First-principles data

crystal & system & functional & net spin on the atom (in its Voronoi cell) [electrons] \\
\hline
diamond cubic Si & substitutional Ga dopant paired with a single vacancy, charge 0, spin 1/2, about Cs symmetry, nucleus: Si with 3 Si at 2.37 to 2.44 Å, 3.73 Å from the atom with the most spin, mean of 2 alike & PBEsol on HSE06 geometries & 0.051 \\